HSE06 ΔSCF on r2SCAN+rVV10 geometries predicts that a surface Hf atom (bonded to 6 O, and to Cl of the adsorbate; 1.5 Å below the adsorbate-free surface's top heavy atom; one of 2 alike) beside reacted SiCl2 (split into ClSi (on Hf and O) and Cl (on Hf)) on hydroxylated monoclinic HfO2(-111), with 2.3 terminal OH and 2.3 bridging OH per nm² (coverage 0.76 per nm²) (remark: its lab check passed, but had no case like this; other products may be lower; less sure for a transition metal in a compound) has a Hf 4f7/2 binding energy shift relative to the substrate peak of 0.09 eV.

RPBE//r2SCAN+rVV10 gives the etch step (*O)3Si(CH3) + HCl(g) → (*O)3SiCl + CH4(g) (HCl replacing CH3) on α-cristobalite SiO2(101) with 4.9 single silanols per nm² (1.63 nm² cell) (remark: not checked against measurements) an E_ads = E(surface + reactant) − E(surface) − E(reactant) of -0.07 eV, an energy of reaction for infinitely separated reactants and products of -0.85 eV, a ΔE_rxn (separated reactants → separated products, best site found) of -0.91 eV, a reaction energy from separated reactants to adsorbed products of -0.77 eV and an energy required to desorb the volatile reaction product of -0.08 eV.

rev-vdW-DF2 predicts that the surface reaction AlHCl_ads → AlH_ads + Cl_ads on single-crystal Mo(110) (remark: further bonds break past the saddle) has an Al-Cl bond length in the transition state (breaking bond) of 2.53 Å, a ν‡ (magnitude of the imaginary frequency, fixed slab) of 89 1/cm, a transition-state net Bader charge of the adsorbate of -0.33 e and a zero-point energy contribution to the forward activation barrier of -0.02 eV.

RPBE predicts that Y on Co's site in hcp Co in P63/mmc (remark: this method missed its lab check) has a minimum principal component of the elastic dipole tensor (positive = expansive) of 16.7 eV, a P2, elastic dipole tensor eigenvalue with P1 ≤ P2 ≤ P3 (positive for expansion) of 16.7 eV and a maximum eigenvalue of the elastic dipole tensor Pij (positive = expansive) of 19.7 eV.